DFT results

Sr4BaS5 (space group I4/mmm, tetragonal) | PET-MAD-S 1.6 (machine-learned potential) | elastic stiffness constant C44: 26.24 GPa | Poisson's ratio from the Hill-averaged bulk and shear moduli: 0.234 | longitudinal wave velocity of the polycrystalline aggregate: 5.063 km s⁻¹ | aggregate shear-wave velocity V_S: 2.985 km s⁻¹ | θ_D from elastic constants: 321.2 K
Mg3Y2Hf (space group P4/mmm, tetragonal) | PET-OMAD-S (machine-learned potential) | elastic stiffness constant C44: 49.75 GPa | Poisson's ratio from the Hill-averaged bulk and shear moduli: 0.283